* MgBeGe2As2P2 (space group C2, no. 5): HSE06 (remark: doubtful: it includes the strain energy of another functional's geometry) ΔE_mix vs. I-4 MgBeGe2P4 and I-4 MgBeGe2As4 5.6 meV per atom